DFT results

r²SCAN run on Dy2Ru2GaSi3 (dysprosium ruthenium gallium silicide) [P2_1/m] (remark: 4f levels left out) finished: calculated band gap = 0.00 eV